First-principles data

RPBE gives Co1 Mo1 Ru1 Ti3 (No. 99) ((001) biaxial strain, ε = +1%) a near-Fermi-level density of states (DOS, window half-width ≈ 0.2 eV) of 0.771 states/eV per atom, a spin polarization around the Fermi energy of -2.36 % and a largest local magnetic moment (spin contribution) of 0.674 Bohr magnetons.
WC predicts that Ge1 Mo1 Pd1 (No. 129) has a near-Fermi-level density of states (DOS, window half-width ≈ 0.2 eV) of 0.638 states/eV per atom.